Computed values

Formula & Case & Functional & Remark & σ_peak (O K-edge absorption, 1st of 3 peaks) [Mb] & σ_abs at O K-edge peak 2 of 3 [Mb] & O K-edge absorption cross section at the 3rd of 3 peaks [Mb] \\
\hline
amorphous In-Ga-O with In:Ga = 2:1 & O atom (neighbours Ga at 2.00 Å (which has 5 O), In at 2.11 Å (6 O), In at 2.16 Å (6 O), In at 2.21 Å (5 O)), melt-quench model no. 7, without defects, 1 eV smearing, energy calibration from the experimental ZnO peak position & r2SCAN with a full core hole & not checked against measurements; a learned potential made the glass & 0.96 & 0.72 & 0.85 \\